Calculated properties

r2SCAN+rVV10 gives rhombohedral yttrium oxide fluoride a bulk modulus of 151 GPa.

PBEsol predicts that LiNi2Be [Fm-3m] has a magnetic moment of 0.0 μB per atom.

r2SCAN gives the (100) face of CoBe2Si3 [I4cm] (no spin) a work function of 4.9 eV.

r2SCAN, intrinsic part, bands filled at 300 K gives Tl4PbBi3 [I4/mcm] a spin Hall conductivity in r2SCAN of 858 ħ/e S/cm and a spin Hall conductivity in r2SCAN with the spin along its own flow of 387 ħ/e S/cm.

HSE06 predicts that CsBSe2 [R-3c] has a volume of 36 Å³ per atom.

r2SCAN+rVV10 gives K3CuMg2Si2O8 [Pca2_1] a density of 3.06 g/cm³, an energy above competing phases of 60 meV/atom and a cohesive energy of 5.20 eV/atom.

HSEsol gives LaSc3C3 [R3c] a calculated least direct gap of 0.96 eV, a calculated band gap with spin-orbit coupling of 0.94 eV, a density of 4.91 g/cm³ and an energy above competing phases of 175 meV/atom.

r2SCAN predicts that MgZrH4 [R-3m] has a formation energy of -0.4 eV per atom.

r2SCAN predicts that KB3S5 [C2] has a magnetic moment of 0.0 μB per atom.

r2SCAN+rVV10 gives SrSeO3 [P21/m] a density of 4.76 g/cm³, an energy above competing phases of -134 meV/atom and a cohesive energy of 4.75 eV/atom.

PBEsol predicts that V2GaB [P6_3/mmc] has a magnetic moment of 0.0 μB per atom.

PBEsol gives LiMg6N4 [P-43m] a volume of 12 Å³ per atom.

the Boltzmann equation for a metal (on r2SCAN's electron-phonon coupling, with PBEsol's spin-orbit correction) gives HfZrRu2 [Fm-3m] (spin-orbit: if heavy) a phonon-limited resistivity at 300 K in r2SCAN, with any correction for spin-orbit coupling of 7.13 μΩ cm, a phonon-limited resistivity at 300 K along the best direction in r2SCAN, with any correction for spin-orbit coupling of 7.13 μΩ cm, a ratio of the highest to the lowest resistivity by direction in r2SCAN, with any correction for spin-orbit coupling of 1.00, a mean free path of electrons at 300 K in r2SCAN, with any correction for spin-orbit coupling of 38.1 nm, a Drude lifetime of the electrons at 300 K of 41.0 fs and a resistivity at 300 K of a square wire 8 nm wide in r2SCAN, with any correction for spin-orbit coupling of 37.5 μΩ cm.

r2SCAN predicts that ScSbO4 [P2/c] has a lattice thermal conductivity in its best direction at 300 K by the Boltzmann equation in r2SCAN of 18.05 W/(m K) and a ratio of the lattice thermal conductivity to the linear expansion at 300 K in r2SCAN of 3.54 MW/m.

r2SCAN gives YMg4Zr3 [Im-3m] a shear modulus of 31 GPa and a Young's modulus of 80 GPa.

r2SCAN gives Sc3AsSe [P2_1/m] a volume of 22 Å³ per atom.